OFR2 run on Sr2Sc (space group I4/mmm) finished: E_f = 0.29 eV atom⁻¹
DFT-HSE06 run on Cu2HgSnSeTe3 (space group Cm) finished: E_f = -0.30 eV atom⁻¹
DFT-HSE06 run on CsKBaMnBr6 (space group P3m1) finished: E_f = -1.90 eV atom⁻¹
BLYP run on KBr2 (space group C2/m) (remark: doubtful) finished: E_f = -1.30 eV atom⁻¹